Calculated properties

Task: estimate the result of a mean-field microkinetic model on optB88-vdW//rev-vdW-DF2 (worse than guessing on published processes) for Rh growth on Rh(100) by thermal ALD with (1,3-cyclohexadiene)(ethylcyclopentadienyl)rhodium followed by O3 (doses: 10 Pa for 2 s then 100 Pa for 10 s, with 5 s purges, chd: 1,3-cyclohexadiene) (remark: this model missed its lab check; the model has no sink for the precursor's carbon, so any that stays limits growth; saturation is unsure, as dense layers rebuild the surface; self-limited growth).
Answer: net number of Rh atoms deposited per unit area per cycle at 200 °C 1.7 atoms/nm², net number of Rh atoms deposited per unit area per cycle at 300 °C 2.7 atoms/nm² and net number of Rh atoms deposited per unit area per cycle at 400 °C 2.6 atoms/nm²